ordered SnS<sub>0.25</sub>Se<sub>0.5</sub>Te<sub>0.25</sub> [P2/m] / PBEsol / frequency of the lowest Γ-point optical mode (negative values denote imaginary frequencies): -57.01 cm-1
2H-tin disulfide, -1.6% isotropic strain within the (10-10) plane / LDA / frequency of the lowest Γ-point optical mode (negative values denote imaginary frequencies): 199.9 cm-1
Ba2LaTaO6 [R-3], -2.4% biaxial strain in the (10-10) plane / MACE-MPA-0 (machine-learned potential) / frequency of the lowest Γ-point optical mode (negative values denote imaginary frequencies): 72.69 cm-1
Ta<sub>2</sub>WN<sub>3</sub> [P-62c] / r2SCAN / frequency of the lowest Γ-point optical mode (negative values denote imaginary frequencies): 110.1 cm-1